Simulation summary

## zinc blende Ge0.5Si0.5, Cu interstitial defect, ordered host, defect in charge state +1
r2SCAN results
remark: rough, as an atom is too loosely held to be harmonic
stretching force constant between Cu and Si (the 4 nearest Si): 2.4 eV/Å²
stretching force constant between Cu and Ge (the 6 nearest Ge): 0.8 eV/Å²